## initially bare GaAs(110), then modified (added Cl: 1.5 per nm²), recoil ejection of GaCl from the surface, kick along the outward normal to the group GaCl as a whole, which has 3 Ga-As bonds to the surface and whose Ga lies 1.79 Å below the highest atom, 1.35 nm² cell at 0 K, one trajectory after a recoil of 5.022 eV
r2SCAN molecular dynamics results
restoring force on GaCl at 17.08 fs: 1.77 eV/Å
restoring force on GaCl at 36.2 fs: 2.22 eV/Å
restoring force on GaCl at 57.67 fs: 2.19 eV/Å
restoring force on GaCl at 87.1 fs: 1.73 eV/Å
restoring force on GaCl at 122.82 fs: 1.31 eV/Å
restoring force on GaCl at 185.34 fs: 0.44 eV/Å